Simulation summary

hexagonal Co4PtNi intermetallic (space group P6/mmm), at p = 9 GPa by MS-B86bl → average DOS within approximately ±0.2 eV of the Fermi level 0.754 states/eV per atom, spin polarization around the Fermi energy -63.81 %, largest on-site spin moment 1.964 μ_B
orthorhombic Hf2Zr2CN3 (space group Pmm2), at the lattice parameters of Hf2Ti2CN3 by OFR2 → average DOS within approximately ±0.2 eV of the Fermi level 0.277 states/eV per atom
tetragonal FeCoNi2 intermetallic (space group P4/mmm), (001)-plane biaxial strain: +2% by DFT-LDA → average DOS within approximately ±0.2 eV of the Fermi level 0.912 states/eV per atom, Fermi velocity averaged over the Fermi surface 2.836 10⁵ m/s, spin polarization around the Fermi energy -51.72 %, largest on-site spin moment 2.568 μ_B, strain energy 8.330 meV per atom, ⟨σ_∥⟩ (tension positive) 6.066 GPa
PtTe5 (space group P2/m) by HSEsol → average DOS within approximately ±0.2 eV of the Fermi level 0.125 states/eV per atom, G_Hill 27.60 GPa, Hill Young's modulus E_H 68.48 GPa, ν_VRH 0.241, polycrystalline longitudinal sound velocity 3.157 km/s, transverse elastic wave velocity in the polycrystal 1.845 km/s